DFT results

Crystal & Symmetry & Case & Method & Remark & Result \\
\hline
Nb4CoSi & P4/mcc & cell and coordinates from the r²SCAN meta-GGA & HSE06 & - & product of bulk resistivity and electron mean free path for current along a, with constant mean free path 18.7 ×10⁻¹⁶ Ω m²; product of bulk resistivity and electron mean free path for current along c, with constant mean free path 15.1 ×10⁻¹⁶ Ω m²; resistivity scaling figure of merit ρλ (constant-λ approximation, from orientation-averaged σ) 17.3 ×10⁻¹⁶ Ω m² \\
free-standing (100) slab of polar orthorhombic (Pca21) HfO2 with 6 cation layers & - & 2 Y_Hf (top cation layer) + 1 V_O per 1×2 cell, cell area 51 Å², clean slab, polar axis ∥ [001] & r2SCAN on r2SCAN+rVV10 geometries & the same calculation in r2SCAN+rVV10 missed its lab check; the doped film is only metastable; the doped film is only metastable with the dopants in the middle & Y segregation energy relative to the slab centre (negative if favourable) -0.588 eV per Y \\
isolated neutral Rb–Tc atom pair & - & CM-frame energies, classical scattering off the repulsive wall of the lowest electronic state found & scalar-relativistic PBE0 & not checked against measurements & cross section for momentum transfer at an energy of 100 eV 4.76 Å²; cross section for momentum transfer at an energy of 300 eV 3.04 Å²; cross section for momentum transfer at an energy of 1000 eV 1.66 Å²; cross section for momentum transfer at an energy of 3000 eV 0.862 Å² \\
rutile magnesium fluoride & - & magnesium-site aluminum (AlMg) & DD-RSH-CAM & - & d_min(Al–F), q = +1 1.80 angstrom; off-center displacement of Al (charge state +1) 0.01 angstrom; d_min(Al–F), q = -1 2.06 angstrom; off-center displacement of Al (charge state -1) 0.15 angstrom \\
CH3NCH adsorbed on Al/Sc-terminated Al3Sc(111) & - & - & RPBE//rev-vdW-DF2 & the same calculation in rev-vdW-DF2 missed its lab check & ΔE_form with CH4, NH3 and H2 gases as the energy reference 2.69 eV \\
methylated amorphous SiO2 (a model of SiOCH), with 2.8 Si-CH3 and 1.4 OH per nm², carrying the product of O-H* + RuCp2 → O-Ru(C5H5)* + CpH & - & reaction Ru(C5H5)* + H2 → RuH* + CpH, 1.45 nm² cell, gas at 10 Pa & transition-state theory on rev-vdW-DF2//r2SCAN+rVV10 & not checked against measurements; a lower path may exist; a spin crossing wasn't calculated; its electronic state is in doubt; one patch of a glass that a learned potential made; the product can fall back, so it assumes a further step that takes 1 s; the slab may have a lower form; with estimated vibrations & log10 of the site-normalized net reaction rate in s⁻¹ at 150 °C, with competing channels neglected -11.0; log10 of the site-normalized net reaction rate in s⁻¹ at 250 °C, with competing channels neglected -11.0; log10 of the site-normalized net reaction rate in s⁻¹ at 350 °C, with competing channels neglected -11.1; log10 of the site-normalized net reaction rate in s⁻¹ at 450 °C, with competing channels neglected -11.1 \\
threefold-coordinated N with a dangling bond (bonded to two Si and one Al) near Si3N4/Al0.25Ga0.75N interfaces on polar Al0.25Ga0.75N faces & - & 1.2 Å into the amorphous Si3N4 from interface 1, the metal face, (0001), of Al0.25Ga0.75N against Si3N4, total charge 0, reaction: N• + H2 → N-H + H & r2SCAN+rVV10 & one path at one site in one model; the released atom ends up bonded, not free; an end point may not be fully relaxed; the start is hardly a minimum; not checked against measurements & forward barrier height 0.01 eV; reaction energy (negative = exothermic) -0.56 eV \\
isolated neutral W–Hg atom pair & - & energetically lowest electronic state obtained & scalar-relativistic r2SCAN & - & HOMO eigenvalue at an interatomic distance of 1.6 Å -4.12 eV; HOMO eigenvalue at an interatomic distance of 1.8 Å -3.97 eV; HOMO eigenvalue at an interatomic distance of 2 Å -3.76 eV; HOMO eigenvalue at an interatomic distance of 2.2 Å -4.02 eV; HOMO eigenvalue at an interatomic distance of 2.4 Å -4.18 eV; HOMO eigenvalue at an interatomic distance of 2.6 Å -4.27 eV \\
gaseous VO(NH2)2 & - & name: diamidooxovanadium & binary-encounter-Bethe (BEB) theory on Hartree-Fock orbitals with an ωB97M-V threshold & not checked against measurements; its ionization threshold is unsure; Hartree-Fock's electronic state may differ from DFT's & 10 eV total electron ionisation (EI) cross-section 0.159 Å²; 12 eV total electron ionisation (EI) cross-section 0.427 Å²; 15 eV total electron ionisation (EI) cross-section 1.27 Å²; 20 eV total electron ionisation (EI) cross-section 3.19 Å²; 30 eV total electron ionisation (EI) cross-section 6.07 Å²; 50 eV total electron ionisation (EI) cross-section 8.70 Å² \\
amorphous Al2O3 with 7.2 OH/nm² & - & reaction [C5H5N]* + MoO2Cl2 → [C5H5N]·MoO2Cl2 at a full inhibitor layer of pyridine (bound by pyridine → pyridine*; 0.9 per nm²), 1.11 nm² supercell, gas pressure 10 Pa & transition-state theory on r2SCAN+rVV10 & not checked against measurements; one patch of a glass that a learned potential made; the slab has a lower form; with estimated vibrations & lg(A/s⁻¹) for the forward reaction of the adsorbed reactant, T = 400 °C 13.2; log10 of the forward rate constant from the adsorbed state (s⁻¹) at 400 °C 0.1 \\
amorphous InGaZnO_x (In/Ga/Zn molar ratio 1/1/4) & - & O atom (bonded to 1 In and 3 Zn; 3.48 Å from the defect) at interstitial H (charge -1; as H on metal; nearest metals Ga at 1.6 Å, Zn at 2.6 Å, Zn at 2.9 Å, Zn at 3.0 Å and Zn at 3.0 Å) & r²SCAN & such values missed their lab check; a learned potential made the glass; usually not the lowest form at this charge & ¹⁷O quadrupole coupling constant (C_Q) 3.42 MHz; EFG asymmetry parameter η 0.70 \\
Mo (molybdenum) & Im-3m & S solute atom at an Mo lattice site, coherent TB on (112), & r²SCAN & not checked against measurements & E_seg at the site nearest the fault plane, negative for binding -0.262 eV; minimum segregation energy among sites near the fault, negative if attractive -0.669 eV \\
amorphous InGaZnO_x (In/Ga/Zn molar ratio 1/3/6) & - & Zn atom (bonded to 4 O; 3.41 Å from the defect) at an O vacancy holding one H (charge -1; as H on metal; the missing O was bonded to 1 Ga and 2 Zn; nearest metals Ga at 1.5 Å, Zn at 1.7 Å, Zn at 1.8 Å, Zn at 2.7 Å and Ga at 3.3 Å) & HSE06 on r2SCAN geometries & such values missed their lab check; a learned potential made the glass; metals trap two of the electrons, and in HSE06 such forms are almost never as stable as charge +1 & nuclear quadrupole coupling constant C_Q of ⁶⁷Zn -24.1 MHz \\
a-InGaZnO4 (cooling rate 270 K/ps) & - & In atom (bonded to 5 O; 3.93 Å from the defect) at an O vacancy (charge +2; the missing O was bonded to 1 In, 1 Ga and 2 Zn; nearest metals Ga at 2.2 Å, In at 2.4 Å, Zn at 2.7 Å, Zn at 2.9 Å and Ga at 3.3 Å) & r²SCAN & such values missed their lab check, which had only other elements; a learned potential made the glass & ¹¹⁵In quadrupolar coupling constant C_Q 218 MHz; EFG asymmetry parameter η 0.36 \\
separation of gas-phase Ga(CF3) into neutral Ga and CF3 fragments & - & - & B2GP-PLYP-D3(BJ)//ωB97X-D3(BJ) & not checked against measurements & BDE(0 K) 2.76 eV \\
amorphous InGaZnO_x (In/Ga/Zn molar ratio 10/1/1) & - & O atom (bonded to 3 In and 1 Zn; 3.31 Å from the defect) at an O vacancy holding one H (charge +1; as H on metal; the missing O was bonded to 2 In and 1 Ga; nearest metals Ga at 2.0 Å, In at 2.4 Å, In at 2.7 Å, In at 3.1 Å and In at 3.3 Å) & r²SCAN & such values missed their lab check; a learned potential made the glass & ¹⁷O quadrupole coupling constant (C_Q) 1.42 MHz; EFG asymmetry parameter η 0.71 \\
an O vacancy near the interface of Al2O3 on Al0.25Ga0.75N(0001) & - & 2.7 Å into the amorphous Al2O3 from interface 1, the Ga face, (0001), of Al0.25Ga0.75N against Al2O3, at a site bonded to 4 Al, Fermi level at the VBM of Al0.25Ga0.75N, against O2 molecules & HSE06 & one site in one model; not converged with the cell's size; a lower structure may be missing; not checked against measurements & E_f (q = +2) -1.22 eV \\
amorphous InGaZnO_x (In/Ga/Zn molar ratio 5/1/3) & - & O atom (bonded to 3 In; 3.07 Å from the defect) at an O vacancy holding two H (charge 0; as two H on metals; the missing O was bonded to 3 In and 1 Zn; nearest metals In at 2.0 Å, In at 2.5 Å, Zn at 2.5 Å, In at 2.7 Å and In at 2.8 Å) & HSE06 on r2SCAN geometries & such values missed their lab check; a learned potential made the glass; includes a lasting rearrangement of the glass & ¹⁷O quadrupole coupling constant (C_Q) 6.33 MHz \\
the reaction IrH(CO)3* + H* → Ir(CO)3* + H2* on Ir(111) & - & - & harmonic transition-state theory on r2SCAN+rVV10//rev-vdW-DF2 & the same calculation in rev-vdW-DF2 missed its lab check on barriers; a lower path, on which other bonds change too, may exist & base-10 logarithm of the per-site forward rate constant in s⁻¹ at 200 °C and unit coverages 2.2; base-10 logarithm of the per-site forward rate constant in s⁻¹ at 300 °C and unit coverages 4.3; base-10 logarithm of the per-site forward rate constant in s⁻¹ at 400 °C and unit coverages 5.8; log₁₀(k_−1/s⁻¹), reverse step, per site with θ = 1 for each reacting adsorbate, T = 300 °C 9.5 \\
F-43m 3C-SiC with As impurities filling 3.12% of the Si sites (N_As = 1.5×10²¹ cm⁻³) & - & regularly spaced neutral dopants, constrained to the pristine r2SCAN cell, no SO coupling & HSE06 on r2SCAN geometries & not checked against measurements & Fermi energy measured from the bottom of the conduction band in the dopant-free host with as many added electrons and a uniform neutralizing background 0.668 eV \\
tetragonal ZrO2:Te (P42/nmc, Te at 12.5% of cations) & - & no applied stress, one SQS realization with cell contents Zr28Te4O64 & PBEsol & not checked against measurements & shortest axis of the pseudocubic unit cell 5.113 angstrom; bpc (apc ≤ bpc ≤ cpc) 5.119 angstrom; longest pseudocubic lattice constant 5.224 angstrom \\
Nb/N co-substituted polar orthorhombic Hf0.5Zr0.5O2, Nb at 12.5% of the cation sublattice and N at 6.25% of the anion sublattice & - & cell relaxed to zero stress, single Hf14Zr14Nb4O60N4 SQS, all units switched together through Pbcm, oxygen penetrating the cation planes & r²SCAN & not checked against measurements & ferroelectric switching energy barrier 140.1 meV per formula unit; reaction energy of polarization switching, E_final − E_initial, without dopant rearrangement 8.2 meV per formula unit; Ps = ΔP/2 along the c axis 68.2 μC/cm2 \\
gas-phase reaction VF3 → VF2 + F & - & - & PBE0-D3(BJ) & - & bond dissociation energy at 298 K (as an enthalpy) 490.8 kJ mol⁻¹; ΔS_rxn at 298 K and 1 bar 121 J/(mol K) \\
3C-silicon carbide & - & interstitial lithium (Li_{i}), q = +1 & HSE06 & - & separation between the lithium atom and each of its 4 nearest carbon atoms 1.89 angstrom; harmonic lithium–carbon stretch constant for the 4 closest carbon atoms 5.1 eV/Å²; separation between the lithium atom and each of its 6 nearest silicon atoms 2.25 angstrom; harmonic lithium–silicon stretch constant for the 6 closest silicon atoms 5.0 eV/Å² \\
Ge & Fd-3m & slip by 1/2[1-10] on (111), in the shuffle set, with 10×10²⁰ free electrons per cm³ & PBEsol on r2SCAN geometries & not checked against measurements & γ_usf, relaxed parallel as well as perpendicular to the slip plane 866 mJ/m² \\
Al(CH3)2Cl2 adsorbed on the Al-terminated Al3Ta(110) surface & - & - & rev-vdW-DF2 & this method missed its lab check & ΔEf [Al(s), CH4(g), HCl(g), H2(g) reference] -2.77 eV \\
the reaction AlH3F* → AlH3* + F* on Al-terminated RuAl(100) & - & - & harmonic transition-state theory on r2SCAN+rVV10//rev-vdW-DF2 & the same calculation in rev-vdW-DF2 missed its lab check on barriers & log10(kf/s⁻¹) at 200 °C 2.6; log10(kf/s⁻¹) at 300 °C 4.5; log10(kf/s⁻¹) at 400 °C 5.9; log₁₀(k_−1/s⁻¹), reverse step, per site with θ = 1 for each reacting adsorbate, T = 300 °C 9.5 \\
the gas-phase reaction SiH3OC(CF3)(CHC(CF3)(O)) → SiHOC(CF3)(CHC(CF3)(O)) + H2 & - & - & r2SCAN-D4//ωB97M-V & the same calculation in ωB97M-V missed its lab check on main-group barriers & enthalpy barrier at 298 K for one step 237.0 kJ mol⁻¹ \\
hydroxylated monoclinic ZrO2(-111) surface (4.5 bridging OH/nm²) & - & S atom (in C4H9S; bonded to C, and to Zr of the surface; accepting an H bond from O) of reacted BuSH (split into C4H9S (on Zr) and H (on O)), surface coverage 0.75 nm⁻² & r2SCAN on r2SCAN+rVV10 geometries & other products may be lower & Q_Bader of S (ground state) -0.60 e; Bader charge on S in the core-hole state, including the charge of the hole -0.33 e; increase in the adsorbate's Bader electron population with the core hole (an overestimate of the charge transfer) 0.30 \\
electron-induced cleavage of a free MoF3(NH2) molecule into neutral MoF3, the NH2⁺ fragment ion and 2 outgoing electrons & - & - & r2SCAN-D4//ωB97X-D3(BJ) & not checked against measurements & thermochemical threshold at 0 K 14.02 eV \\
NH2 overlayer on Ru(0001) & - & slab area 1.02 × 10⁻¹⁴ cm² per cell & r2SCAN+rVV10//rev-vdW-DF2 & - & ΔEf per adsorbate at 13.8 nm^-2 vs. NH3(g) and H2(g), mean -0.12 eV; ΔEf per adsorbate at 15.7 nm^-2 vs. NH3(g) and H2(g), mean 0.25 eV \\
baddeleyite-type hafnia & - & vacancy-lanthanum pair (VO–LaHf), O sublattice position coordinated by 3 Hf atoms, mean separation 2.08 Å, total spin magnetization 1 μB (charge state 0), 0 μB (charge state -1) & r²SCAN & the host also self-traps holes; such values missed their lab check & spectral width of the emission at T = 0 K (h⁺ capture, initial q = -1) 0.47 eV \\